DFT results

According to r2SCAN+rVV10, a C atom (in CO; bonded to O, and to Ru of the surface) of reacted W(CO)6 (split into C4O4W (on Al and Ru) and 2 × CO (on Ru)) on RuAl(110) (clean surface) (surface coverage 1.00 nm⁻²) (remark: other products may be lower) has a length of the C–O bond of 1.15 Å, a C(adsorbate)-Ru(surface) bond distance of 1.87 Å and a perpendicular height above the outermost heavy atom of the adsorbate-free substrate of 2.0 Å. At the RPBE ΔSCF on r2SCAN+rVV10 geometries level, a surface Mo atom (bonded to 10 Mo, and to F of the adsorbate; level with the adsorbate-free surface's top heavy atom; one of 2 alike) beside reacted HF (split into F (on Mo) and H (on Mo)) on bare Mo(110) surface (surface coverage 0.89 nm⁻²) (remark: its lab check passed, but had no case like this; other products may be lower) shows a Mo 3d5/2 BE (vs. E_F, one-point calibration to experiment) of 227.78 eV and a XPS chemical shift of Mo 3d5/2 from the substrate component of -0.12 eV. At the HSE06 level, a substitutional oxygen impurity at the arsenic site in zincblende gallium(III) arsenide (charge 0, spin 1/2, about C3v symmetry, nucleus: As with 4 Ga at 2.45 to 2.51 Å, 4.57 Å from the atom with the most spin, mean of 6 alike) (remark: this charge is never the stable one) shows a C_Q(⁷⁵As) of 31.5 MHz, a η_Q of 0.23, a net unpaired spin inside the atomic Voronoi polyhedron of 0.007 electrons and a PAW-sphere p spin population of the atom of 0.002 electrons. At the rev-vdW-DF2//r2SCAN+rVV10 level, the reaction MoCp2H2 → MoH2(C5H5)* + C5H5* (MoCp2H2 = bis(cyclopentadienyl)dihydridomolybdenum) on clean (100)-oriented TiN surface (slab cell with a surface area of 1.16 nm²) (remark: r2SCAN+rVV10 missed its lab check on barriers; a higher saddle may lie on the way; crowded by its periodic images; the adsorbed molecule has a nearly broken bond) shows a surface reaction barrier starting from the adsorbed state of 0.12 eV. At the r2SCAN ΔSCF on r2SCAN+rVV10 geometries level, an O atom (in C2H4O2; bonded to C, and to Si of the surface) of reacted acetic acid (inserted into a surface Si-Si bond) on Si(100)-(2×1) with the dangling bond of every dimer atom saturated by one H (surface coverage 0.85 nm⁻²) (remark: not checked against measurements; other products may be lower) shows a ΔBE(O 1s) vs. O bonded to C in AcOH(g) of -1.78 eV, an initial-state term of ΔE_B(O 1s) relative to O attached to C in AcOH gas of 0.83 eV and an O 1s final-state shift (screening part only) vs. C-bonded O in AcOH(g) of -2.61 eV. At the transition-state theory on HSE06-D3(BJ)//r2SCAN+rVV10 level, MoCl5 adsorbed on a full inhibitor layer of 1,2,4-triazole (bound by triazole + NH2* → C2H2N3* + NH3; 3.4 per nm²) on a-Si3N4 with an areal density of 4.3 per nm² for NH2 and 4.3 per nm² for NH (supercell area 1.16 nm², p_gas = 10 Pa) (remark: not checked against measurements; one patch of a glass that a learned potential made; the slab has a lower form; with estimated vibrations) shows a log₁₀ of the equilibrium fractional surface coverage of the undissociated molecule at 400 °C, reactions excluded of -3.7. According to optB88-vdW//rev-vdW-DF2, δ-molybdenum mononitride in P6_3mc (remark: not checked against measurements) has a harmonic formation enthalpy at 298 K relative to solid Mo and gaseous N2 at 1 bar of -0.575 eV per atom. At the a collision-limit estimate on r2SCAN-D4//PBE0-D3(BJ) level, the gas-phase reaction Mo(OtBu)4 → Mo(OtBu)3 + OtBu (remark: not checked against measurements; a ground state's spin is unsure) shows a log10 of an upper bound on the high-pressure rate constant in s⁻¹ at 200 °C of -14.4, a log10 of an upper bound on the high-pressure rate constant in s⁻¹ at 300 °C of -8.3 and a log10 of an upper bound on the high-pressure rate constant in s⁻¹ at 400 °C of -4.0. According to HSE06-D3(BJ)//r2SCAN+rVV10, the reaction Ru(C6H6)(chd) → C12H13Ru* + H* (by C-H scission; Ru(C6H6)(chd) = (benzene)(1,3-cyclohexadiene)ruthenium) on amorphous MoO3, OH coverage 4.1 nm⁻² (native MoOx model) (slab cell with a surface area of 1.46 nm²) (remark: not checked against measurements; one patch of a glass that a learned potential made) has a reaction energy with the products still adsorbed, referenced to the separated reactants of -1.30 eV. At the r2SCAN+rVV10 level, antipolar o-HfO2 (Pbca) with 6.25% Cd cation substitution compensated by 3.12% vacancies on the O sublattice (stress-free, Hf30Cd2O62 SQS supercell, one configuration) shows a mean Bader net atomic charge on cadmium of 1.32 e, a mean Bader net atomic charge on hafnium of 2.72 e and a mean Bader net atomic charge on oxygen of -1.36 e. According to ωB97M-V//ωB97X-D3(BJ), the gas-phase dissociative ionization e⁻ + AlCl2(OH) → AlCl2⁺ + OH + 2 e⁻ (remark: not checked against measurements) has a thermodynamic threshold (T = 0 K) of 13.19 eV. At the r2SCAN+rVV10 level, silicon-doped wurtzite Al0.75Sc0.25N (6.25% of the cation sites) with 2.08% compensating cation vacancies ((0001) monodomain film, in-plane biaxial strain -2%, a single quasi-random Al32Sc12Si3N48 configuration) (remark: not checked against measurements) shows a piezoelectric constant e33 of 1.69 C m⁻², a piezoelectric constant e31 of -0.68 C m⁻², a piezoelectric constant e15 of -0.44 C m⁻² and a piezoelectric stress constant e31,f of a clamped thin film of -1.40 C m⁻².